Simulation summary

| Formula | Case | Theory | ¹⁷O principal hyperfine coupling constant (smallest in magnitude) [MHz] | Intermediate-magnitude principal value of the ¹⁷O hyperfine tensor [MHz] | Principal component of A(¹⁷O) with the largest absolute value [MHz] | Core spin-polarisation contribution to A_iso(¹⁷O) [MHz] |
|---|---|---|---|---|---|---|
| α-quartz silicon(IV) oxide | point defect Nb_Si, charge 0, spin 1/2, about C2 symmetry, nucleus: O with 1 Si at 1.61 Å and 1 Nb at 1.89 Å, 1.89 Å from the atom with the most spin, mean of 2 alike | HSE06 | 8.42 | 10.2 | -12.5 | 4.26 |
| monoclinic hafnium(IV) oxide | N_O–N_O complex, charge +2, spin 1, on the O site with 3 Hf at a mean 2.08 Å and the O site with 3 Hf at a mean 2.08 Å, about C1 symmetry, nucleus: O with 3 Hf at 2.06 to 2.11 Å, 2.66 Å from the atom with the most spin, mean of 2 alike | HSE06 | -2.09 | -2.15 | -8.59 | 1.56 |